crystal; space group; system; theory; remark; result
WSSe; R3m; -; PBE+D3(BJ); -; hole effective mass mh* harmonically averaged over directions 0.715 m0
In4TeSe2S; Pm, monoclinic; -; PBE+D3(BJ); -; "hole effective mass mh* harmonically averaged over directions 0.187 m0; isotropic shear modulus μ (Hill approximation) 14.49 GPa; E_Hill 36.53 GPa; Γ-point frequency of the computational cell's topmost phonon branch 262.4 1/cm; mixing enthalpy with respect to Pm In4Se3S and Pm In4Te3S 8.016 meV atom⁻¹; Poisson's ratio (Voigt–Reuss–Hill average) 0.261"
LaGe2TaO8; I-4m2, tetragonal; -; GGA-PBEsol; doubtful; hole effective mass mh* harmonically averaged over directions 0.833 m0
MgCdZn4O6; Cm, monoclinic; -; GGA-PBE; -; "hole effective mass mh* harmonically averaged over directions 0.518 m0; isotropic shear modulus μ (Hill approximation) 36.38 GPa; E_Hill 99.13 GPa; Poisson's ratio (Voigt–Reuss–Hill average) 0.362; longitudinal wave speed cL in a polycrystal 5.658 km s⁻¹"
Li4AgCl5; I4/mmm, tetragonal; -; GGA-PBEsol; -; "hole effective mass mh* harmonically averaged over directions 0.564 m0; isotropic shear modulus μ (Hill approximation) 17.49 GPa; E_Hill 45.47 GPa; C11 62.81 GPa; C12 30.69 GPa"
Sc3GaAlN5; I4mm, tetragonal; -; GGA-PBEsol; doubtful: the gap is so narrow that the bands may be inverted; hole effective mass mh* harmonically averaged over directions 0.305 m0
CsK3Ag4O4; Imm2, orthorhombic; -; AM05; doubtful; hole effective mass mh* harmonically averaged over directions 2.548 m0
PbCd2SeTe2; Cm, monoclinic; -; GGA-PBEsol; -; hole effective mass mh* harmonically averaged over directions 0.461 m0
Al8P4SbAs3; R3m, rhombohedral; -; GGA-PBEsol; -; "hole effective mass mh* harmonically averaged over directions 0.258 m0; mixing enthalpy with respect to R3m Al2PAs and R3m Al2PSb 8.802 meV atom⁻¹"
InTe; R3m, rhombohedral; free-standing 2D crystal, N = 2 layers; vdW-DF; -; hole effective mass mh* harmonically averaged over directions 1.331 m0
In2AlGaO6; Cm, monoclinic; -; GGA-PBEsol; doubtful; hole effective mass mh* harmonically averaged over directions 4.481 m0
BiSbSeTe2; R3m, rhombohedral; free-standing 2D crystal, N = 2 layers; r2SCAN+rVV10; -; hole effective mass mh* harmonically averaged over directions 0.895 m0